We ran HSE12s on Cu3TaS2Te2 (space group Cmm2) (at p = 6 GPa) and found that its calculated band gap is 1.62 eV.
We ran r²SCAN on Ba4SiGeS4Se4 (space group Pm) and found that its calculated smallest direct gap is 2.590 eV.